Crystal & Symmetry & Theory & Result \\
\hline
Zr₄C₂S & R3̄m & r²SCAN & electrons per atom (filled shells, Zr 4d) 2.9; band centre from the Fermi level (filled shells, Zr 4d) -2.86 eV; electrons per atom (filled shells, C 2p) 3.3; band centre from the Fermi level (filled shells, C 2p) -3.42 eV; electrons per atom (filled shells, S 3p) 4.7; band centre from the Fermi level (filled shells, S 3p) -5.30 eV \\
C₁₉H₁₄ClCuN₃O & P1̄ & r²SCAN+rVV10 & mean Bader charge (N) -0.88 e; mean Bader charge (H) 0.07 e; mean Bader charge (Cu) 1.08 e; mean Bader charge (C) 0.12 e; mean Bader charge (O) -1.16 e; mean Bader charge (Cl) -0.64 e \\
CaGa₂MoO₆ & C2/c & r²SCAN+U & field gradient Vzz (Ca) 3.22 ×10²¹ V/m²; field gradient's asymmetry (Ca) 0.68; quadrupole coupling size (Ca) 3.18 MHz; highest NQR line (Ca) 0.648 MHz; field gradient Vzz (Ga) -4.57 ×10²¹ V/m²; field gradient's asymmetry (Ga) 0.80 \\
C₅H₉NO₆S & P1̄ & r²SCAN+rVV10 & elastic constant (C44) 10.6 GPa; elastic constant (C55) 12.0 GPa; elastic constant (C66) 8.2 GPa; elastic constant (C14) -2.7 GPa; elastic constant (C15) -2.4 GPa; elastic constant (C16) 2.5 GPa \\
SrBiO₃ & R3 & r²SCAN shifted to the HSE06 gap & refractive index at 589 nm (across c) 2.30; refractive index at 589 nm (along c) 2.11 \\
RbK₅H₆ & C2/m & r²SCAN & mean electron effective mass 0.53 m_e \\
Gd2YN3 & P-3m1 & r²SCAN & net magnetic moment 2.33 μB/atom \\
Cs4Na2BiP & P-6m2 & HSE & theoretical least direct gap 0.72 eV; theoretical band gap with spin-orbit coupling 0.27 eV; theoretical least direct gap with spin-orbit coupling 0.27 eV \\
K₂FePu₃O₁₂ & C2/m & r²SCAN & mean electron effective mass 6.20 m_e \\
Rb₃ZrSe₃ & C2/m & r²SCAN+rVV10 & electron mass (at 2° from [10−1]) 0.40 m_e; electron mass (at 7° from [101]) 0.56 m_e; electron mass (along b) 0.58 m_e \\
NaLi2CrCl6 & C2/c & r²SCAN+U & hole mass (at 15° from c) 2.3 m_e; hole mass (at 15° from the normal to the bc plane) 7.2 m_e \\
AgAlP₂S₆ & C2 & r²SCAN+rVV10 & bulk over shear modulus 1.78; longitudinal sound speed 4.45 km/s; transverse sound speed 2.52 km/s; mean sound speed 2.80 km/s; Debye temperature 305 K; minimum lattice thermal conductivity 0.71 W/(m K) \\